MACE-MPA-0 (machine-learned potential) gives CsKHgTe (space group P4₂22, tetragonal) a mean atomic volume of 41.3 Å³/atom. PBEsol+DMFT predicts that Nb substituting for Ta (NbTa) in Hf₂Ta₂CN₃ (space group P3̄m1, trigonal) (substitution level 1/8) has a max. long-lived d moment (PM state) of 0.102 μB and a max. instantaneous d moment of 1.627 μB.